formula, space group, system, method, remark, result, expt.
(001) tantalum diarsenide surface, No. 12, film 13.5 angstroms in thickness, PET-OMAD-S (machine-learned potential), -, surface energy per unit area 1.96 J m⁻², -
stannic oxide, No. 87, -, r2SCAN meta-GGA, doubtful: it includes the strain energy of another functional's geometry, ΔE_f -1.84 eV per atom, "SnO2 (rutile, P42/mnm): formation enthalpy -138.8 kcal/mol"
Na₂MgS₂ (sodium magnesium sulfide), No. 115, -, DFT (PBEsol), -, static ε_r 6.8, -
Cu3Al, Pmmn, "Zn substituting for Al, 25% Zn", PBE+D3, -, electronic DOS in a window of about ±0.4 eV centered on the Fermi energy 0.300 states/eV per atom, -
KSb₂ (potassium antimonide), No. 12, "(010)-oriented surface, film 6.3 angstroms in thickness", r2SCAN meta-GGA, -, conduction band minimum below the vacuum level 2.32 eV, -
ZrSSe, No. 186, "neutral Se_{Zr} center, supercell size: 24 atoms", rev-vdW-DF2, -, electronic DOS in a window of about ±0.4 eV centered on the Fermi energy 0.236 states/eV per atom, -
(100) yttrium nickel borocarbide surface, No. 139, film 3.5 angstroms in thickness, DFT-LDA, -, calculated band gap 0.00 eV, "bulk YNi2B2C (I4/mmm): band gap 0 eV (a metal, no gap)"
(110) c-boron nitride surface, -, film 5.1 angstroms in thickness, DFT (PBEsol), -, valence band maximum below the vacuum level 6.52 eV, -
MoWO6, P-1, -, B3LYP, doubtful: it includes the strain energy of another functional's geometry, alloy formation enthalpy from the P21/c parent compounds WO₃ and MoO₃ 7.988 meV/atom, -
WMoSe₄ (tungsten molybdenum selenide), No. 187, "neutral W_{Mo} center, 24-site supercell, all Δμ = 0 relative to the elemental phases", PBE+D3(BJ), -, E_f 0.35 eV, -
TiPt₂Se₆ (titanium platinum selenide), No. 164, "neutral Pt_{Ti} center, supercell size: 36 atoms", optB88-vdW, -, electronic DOS in a window of about ±0.4 eV centered on the Fermi energy 0.266 states/eV per atom, -
CuMnSb (copper manganese antimonide), No. 119, "neutral V_{Sb} center, 24-site supercell, all Δμ = 0 relative to the elemental phases", r2SCAN meta-GGA, doubtful: it includes the strain energy of another functional's geometry, E_f 2.70 eV, -